Mn$_2$Pt$_5$Cu in I4/mmm, #139
functional: DFT (r2SCAN)
states at the Fermi level: 0.46 per eV per atom

Cs$_2$Cu$_2$CrTe$_4$ in C2/m, #12
functional: r2SCAN+rVV10
states at the Fermi level: 0.30 per eV per atom

Sc$_6$PdAl$_5$ in Cmmm, #65
functional: DFT (r2SCAN)
states at the Fermi level: 0.61 per eV per atom

Ca$_3$RhBi$_2$ in Pnma, #62
functional: r2SCAN+rVV10
states at the Fermi level: 0.33 per eV per atom